First-principles data

diamond cubic Si, tantalum interstitial defect, defect charge +2, spin moment 3 μB, concentration 1·10²⁰ cm⁻³, neglecting scattering by free electrons and holes by r²SCAN + T-matrix and Boltzmann transport (remark: this method missed its lab check on dopants that give free carriers; leaves out scattering by the defect's spin or reorientation) => mean inverse phonon lifetime at 1 THz from defect-induced force-constant changes alone 0.017 ns⁻¹, mean inverse phonon lifetime at 1.5 THz from defect-induced force-constant changes alone 0.10 ns⁻¹, mean inverse phonon lifetime at 2 THz from defect-induced force-constant changes alone 0.40 ns⁻¹, mean inverse phonon lifetime at 3 THz from defect-induced force-constant changes alone 5.6 ns⁻¹, mean inverse phonon lifetime at 4 THz from defect-induced force-constant changes alone 81 ns⁻¹, mean inverse phonon lifetime at 6 THz from defect-induced force-constant changes alone 160 ns⁻¹
metathesis reaction IrCl3 + SiH2I2 → IrCl2I + SiH2ClI in the gas phase by ωB97M-V//ωB97X-D3(BJ) (remark: not checked against measurements; strong spin-orbit coupling is left out) => ΔH_rxn at 298 K -67.4 kJ/mol, ΔG of reaction at 100 °C and 1 bar -68.7 kJ/mol, ΔG of reaction at 200 °C and 1 bar -69.1 kJ/mol, ΔG of reaction at 300 °C and 1 bar -69.5 kJ/mol, ΔG of reaction at 400 °C and 1 bar -69.9 kJ/mol
inverse spinel Zn2SnO4 in P4_122, fluorine interstitial defect by r²SCAN with HSE06 band edges (remark: a lower state may be missing; the host's gap may be too narrow; the carriers probably lie mostly on the host's atoms; the guest may have taken a host atom's site) => double donor level (1+/2+) above Ev 1.09 eV, double donor level (1+/2+) below Ec 2.18 eV, transition level (1-/1+) above Ev 1.63 eV, transition level (1-/1+) below Ec 1.64 eV
gaseous MoCl3(OiPr), name: trichloro(isopropoxo)molybdenum by G0W0@ωB97X-D3(BJ)//ωB97X-D3(BJ) (remark: not checked against measurements) => binding energy of occupied level 13, counted from the highest, with levels of like energy grouped 13.6 eV, binding energy of occupied level 14, counted from the highest, with levels of like energy grouped 13.7 eV, binding energy of occupied level 15, counted from the highest, with levels of like energy grouped 14.0 eV, binding energy of occupied level 16, counted from the highest, with levels of like energy grouped 14.5 eV, binding energy of occupied level 17, counted from the highest, with levels of like energy grouped 14.7 eV, binding energy of occupied level 18, counted from the highest, with levels of like energy grouped 15.8 eV